Crystal, Case, Theory, "d_Ge–Se (newly formed bond, final state) [Å]"
α-cristobalite SiO2(101) with a single-silanol surface concentration of 4.9 × 10¹⁴ cm⁻², "reaction O-Ge(OMe)3* + Se(SiMe3)2 → O-Ge(OMe)2(Se(SiMe3))* + SiMe3(OMe) (ligand swap with a co-reactant; following O-H* + Ge(OMe)4 → O-Ge(OMe)3* + MeOH; the grafted Ge is bonded to one O of the surface), simulation cell of area 1.63 nm²", r²SCAN+rVV10, 2.30